| Crystal | Case | Theory | Remark | Result |
|---|---|---|---|---|
| amorphous HfO2 with 6.7 OH per nm² | AsH3 adsorbed, 1.19 nm² cell, gas at 10 Pa | transition-state theory on ωB97M-V//r2SCAN+rVV10 | not checked against measurements; one patch of a glass that a learned potential made | common logarithm of the fraction of sites occupied by the intact molecule at equilibrium at 250 °C, disregarding reactions -5.8 |
| clean tungsten (110) surface | bis(tert-butylimido)bis(dimethylamido)molybdenum adsorbed, 1.48 nm² surface unit cell, gas-phase pressure of 10 Pa | transition-state theory on r2SCAN+rVV10 | - | common logarithm of the fraction of sites occupied by the intact molecule at equilibrium at 250 °C, disregarding reactions 0.0 |
| amorphous Si3N4 film surface with NH2 and NH site densities of 4.3 and 4.3 nm⁻², respectively | HfCl4 adsorbed on a full inhibitor layer of 1,2-ethanedithiol (bound by ethanedithiol + NH2* → C2H5S2* + NH3; 3.4 per nm²), 1.16 nm² surface unit cell, gas-phase pressure of 10 Pa | transition-state theory on r2SCAN+rVV10 | not checked against measurements; one patch of a glass that a learned potential made; the reference layer relaxed to a lower form; the slab has a lower form; with estimated vibrations | common logarithm of the fraction of sites occupied by the intact molecule at equilibrium at 250 °C, disregarding reactions -2.0 |
| bare TiN(100) | MoOCl4 adsorbed on a full inhibitor layer of butanethiol (bound by BuSH → C4H9S* + ½ H2; 5.6 per nm²), less one molecule per cell,, 1.78 nm² cell, gas at 10 Pa | transition-state theory on r2SCAN+rVV10 | not checked against measurements; it binds more strongly between the inhibitors; rates may be too high at low temperature; the adsorbed precursor is ionized, so this holds only at about one per cell; the reference layer relaxed to a lower form; with estimated vibrations | common logarithm of the fraction of sites occupied by the intact molecule at equilibrium at 400 °C, disregarding reactions -3.5 |
| amorphous Ta2O5 with 4.7 OH per nm² | HfCl4 adsorbed on a full inhibitor layer of acetylacetone (enol) (bound by Hacac + OH* → C5H7O2* + H2O; 3.1 per nm²), less one molecule per cell,, 1.27 nm² cell, gas at 10 Pa | transition-state theory on rev-vdW-DF2//r2SCAN+rVV10 | not checked against measurements; one patch of a glass that a learned potential made; the slab has a lower form; with estimated vibrations | common logarithm of the fraction of sites occupied by the intact molecule at equilibrium at 250 °C, disregarding reactions 0.0 |
| m-ZrO2(-111) hydroxylated with 4.5 bridging OH nm⁻² | MoO2Cl2 adsorbed on a full inhibitor layer of ethanol (bound by EtOH + OH* → C2H5O* + H2O; 4.5 per nm²), 1.33 nm² surface unit cell, gas-phase pressure of 10 Pa | transition-state theory on r2SCAN+rVV10 | not checked against measurements; with estimated vibrations | common logarithm of the fraction of sites occupied by the intact molecule at equilibrium at 400 °C, disregarding reactions -0.4 |
| a-SiO2 slab with 4.1 surface OH per nm² | tricarbonyl(cycloheptatriene)molybdenum adsorbed, 1.45 nm² surface unit cell, gas-phase pressure of 10 Pa | transition-state theory on rev-vdW-DF2//r2SCAN+rVV10 | not checked against measurements; one patch of a glass that a learned potential made; the slab has a lower form | common logarithm of the fraction of sites occupied by the intact molecule at equilibrium at 250 °C, disregarding reactions -6.1 |
| disordered RuO2 layer on Ru(0001), with 3.8 OH per nm² (a model of ruthenium's native oxide) | tricarbonyl(trimethylenemethane)ruthenium adsorbed on a full inhibitor layer of aniline (bound by aniline + OH* → C6H6N* + H2O; 3.8 per nm²), less one molecule per cell,, 1.57 nm² surface unit cell, gas-phase pressure of 10 Pa | transition-state theory on r2SCAN+rVV10 | not checked against measurements; one patch of a glass that a learned potential made; with estimated vibrations | common logarithm of the fraction of sites occupied by the intact molecule at equilibrium at 250 °C, disregarding reactions -5.6 |
| wurtzite-structure (B4) CoO(0001) with 5.7 bridging OH per nm², standing in for the native oxide of cobalt | HfCl4 adsorbed, 1.40 nm² surface unit cell, gas-phase pressure of 10 Pa | transition-state theory on optB88-vdW//r2SCAN+rVV10 | not checked against measurements; includes a rearrangement of the surface; this method nearly closes the oxide's gap | common logarithm of the fraction of sites occupied by the intact molecule at equilibrium at 250 °C, disregarding reactions 0.0 |
| Si(100)-(2×1), with one H on each dimer atom | SiHCl3 adsorbed, 1.18 nm² cell, gas at 10 Pa | transition-state theory on HSE06-D3(BJ)//r2SCAN+rVV10 | not checked against measurements | common logarithm of the fraction of sites occupied by the intact molecule at equilibrium at 250 °C, disregarding reactions -8.3 |
| clean copper (111) surface | tetrakis(ethylmethylamido)hafnium adsorbed on a full inhibitor layer of pyridine (bound by pyridine → C5H4N* + ½ H2; 4.7 per nm²), less one molecule per cell,, 1.48 nm² surface unit cell, gas-phase pressure of 10 Pa | transition-state theory on r2SCAN+rVV10 | not checked against measurements; with estimated vibrations | common logarithm of the fraction of sites occupied by the intact molecule at equilibrium at 250 °C, disregarding reactions -6.5 |
| a-Al2O3 slab with 7.2 surface OH per nm² | (3-aminopropyl)triethoxysilane adsorbed, 1.11 nm² surface unit cell, gas-phase pressure of 10 Pa | transition-state theory on ωB97M-V//r2SCAN+rVV10 | not checked against measurements; crowded by its periodic images; one patch of a glass that a learned potential made; the slab has a lower form | common logarithm of the fraction of sites occupied by the intact molecule at equilibrium at 250 °C, disregarding reactions 0.0 |